MACE-MPA-0 (machine-learned potential) predicts that Mo₂Cr₄V (R3̄m) has an enthalpy of formation of 0.01 eV atom⁻¹.
SevenNet-0 (machine-learned potential) gives SnRb₂H₅F (I4mm) a mean atomic volume of 18.1 Å3/atom.
DSH gives PbBa₂O₂S₂ (P2₁/m) a computed band gap of 2.88 eV.
DFT (PBEsol) predicts that Ga₂Rh₂Ge (P3̄m1) has a mean atomic volume of 15.5 Å3/atom.
DFT (r2SCAN) predicts that Sn₂MoZrS₈ (C2/m) has a d_min(Mo–first shell) of 2.423 Å and a distance from Mo to its farthest first-shell neighbor of 2.434 Å.
hybrid DFT (HSE06) gives ZrNb2Si2C5 (P3m1) (P3m1 order with 40% unlike pairs) a N(E) within ~0.4 eV of E_F of 0.198 states/eV per atom.
OFR2 predicts that MoTa₂Se₂Te₄ (P3m1) (remark: doubtful: it includes the strain energy of another functional's geometry) has an enthalpy of formation of -0.42 eV atom⁻¹.
DFT (r2SCAN) predicts that Pd₃NbGe₂ (P6₃/mmc) has a N(E) within ~0.4 eV of E_F of 0.667 states/eV per atom.
HSE12s predicts that Ga₂In₂NSb₃ (R3̄m) has a computed band gap of 0.00 eV.
DFT (r2SCAN) gives Ta₂MgO₆ (P4₂/mnm) (under uniaxial strain of -1.5% in the [110] direction) an electron effective mass of 1.48 mₑ.
r2SCAN+rVV10 predicts that V₂SnHf₂S₁₀ (P3̄m1) has a largest single-site spin moment (m_max) of 1.304 μB.
DFT (r2SCAN) predicts that Co5AlCu (I4mm) (on the lattice of Co5NiCu) has a N(E) within ~0.2 eV of E_F of 0.691 states/eV per atom, a near-E_F spin polarization of -59.28 % and a largest single-site spin moment (m_max) of 1.850 μB.
DFT (PBEsol) predicts that Cu2MnTiS4 (Fmm2) has a net magnetic moment μ of 0.00 μB/atom.
hybrid DFT (HSE06) gives BaLiSeF (P4/nmm) a computed minimum vertical band gap of 4.183 eV and a hole conductivity effective mass (directional harmonic mean) of 0.853 mₑ.
DFT (PBEsol) predicts that Sc4RhCo2Mg (R-3m) has a mean atomic volume of 16.5 Å3/atom.
PET-MAD-S 1.6 (machine-learned potential) predicts that In₂SeS (P2/m) (remark: doubtful: it relaxed to a cell whose proportions differ from the given one's by over 8%) has a Voigt–Reuss–Hill shear modulus of 19.62 GPa, an E_VRH of 48.35 GPa, a ν (Hill average) of 0.232, a longitudinal wave velocity of the polycrystalline aggregate of 3.222 km s⁻¹, an aggregate shear-wave velocity V_S of 1.903 km s⁻¹ and a Debye temperature from elastic constants of 211.6 K.
DFT (LDA) gives KSeO₂F (P2₁/m) a computed band gap of 3.30 eV.
DFT (r2SCAN) predicts that MgNaSbCl₆ (P312) (remark: doubtful) has a hole conductivity effective mass (directional harmonic mean) of 2.755 mₑ.
MACE-MPA-0 (machine-learned potential) predicts that Ge₅Si₈C (R3m) (-3% (0001) biaxial strain) has an E_strained − E_unstrained of 20.53 meV per atom and a ⟨σ_∥⟩ (tension positive) of -5.582 GPa.
DFT (PBEsol) gives Ga₂MgTe₄ (C2) a computed band gap of 1.30 eV.
hybrid DFT (HSE06) predicts that BiAlS (Cmc2₁) (-1% (001) biaxial strain) has a N(E) within ~0.2 eV of E_F of 0.135 states/eV per atom.
optB88-vdW predicts that NiCoFe₅ (Cm) (remark: doubtful: it includes the strain energy of another functional's geometry) has an enthalpy of formation of 0.00 eV atom⁻¹.
DFT (r2SCAN) predicts that Ta₂Zr₂CN₃ (Imm2) has a N(E) within ~0.2 eV of E_F of 0.429 states/eV per atom.
GW (G0W0 from r2SCAN) gives Sc₂S₂Te (Immm) a computed band gap of 2.10 eV.